Compound, Space group, Method, Highest infrared-active longitudinal optical mode frequency [cm-1]
W3Te2Se4, "P-6m2, no. 187", r2SCAN and r2SCAN+rVV10, 302
Ba3BP3O12, "Ibca, no. 73", r2SCAN, 1191